Simulation summary

When Mn4N (Pm-3m) is calculated with PET-OMat-S (machine-learned potential), the bulk modulus is 193 GPa. We ran DFT (PBE) on BiHg<sub>2</sub> (P6/mmm, No. 191) (remark: without LO-TO splitting) and found that its highest zone-center phonon frequency is 58 cm⁻¹. When hcp zinc ((11-20) in-plane biaxial strain of +2.25%) is calculated with DFT-LDA (remark: without LO-TO splitting), the highest zone-center phonon frequency is 142 cm⁻¹. In the lab, unstrained Zn (hcp, P63/mmc) shows a highest zone-centre phonon of 4.57 THz, or 152 cm⁻¹ (80 K, Γ3+ mode). When ScGaLu<sub>2</sub>O<sub>6</sub> (P-6m2, No. 187) (+1.5% axial strain in the [1-100] direction) is calculated with PET-MAD-S 1.6 (machine-learned potential), the volume is 12.5 Å³ per atom. When CoCu2Al (P4mm) is calculated with EAM (force field) (remark: doubtful: it relaxed to a cell whose proportions differ from the given one's by over 8%), the volume is 12.8 Å³ per atom. When Zr<sub>2</sub>VCN<sub>2</sub> (Immm, No. 71) is calculated with DFT (PBE), the net magnetic moment is 0.02 μB per atom. When Pt<sub>5</sub>CoFe<sub>6</sub> (P4/mmm, No. 123) is calculated with DFT (PBE), the density of states within about 0.4 eV of the Fermi level is 0.772 states/eV per atom, the spin polarisation near the Fermi level is -45.72 % and the largest spin moment on one atom is 2.911 μB. We ran DFT (PBE) on Zn<sub>5</sub>S<sub>2</sub>SeTe<sub>2</sub> (C222<sub>1</sub>, No. 20) and found that its mean electron effective mass is 0.10 electron masses.